Simulation summary

Ca11AlP9 in Iba2 | r²SCAN | calculated least direct gap 1.96 eV
NaLiSnBr4 in Imma | r2SCAN+rVV10 shifted to the HSE06 gap | onset of direct absorption at 1 per μm 3.60 eV | calculated onset above band gap 0.26 eV | onset of direct absorption at 10 per μm 3.83 eV | direct absorption at 589 nm 0.00 per μm | efficiency of an ideal solar cell 0.5 μm thick by direct absorption 0.8 %
SrLa3Co in Cmmm | r²SCAN | mean Bader basin volume (Sr) 31.2 Å³ | mean Bader basin volume (La) 41.5 Å³ | mean Bader basin volume (Co) 28.1 Å³
Ba3SmInS6 in R-3c | r2SCAN+rVV10 | bulk modulus 54 GPa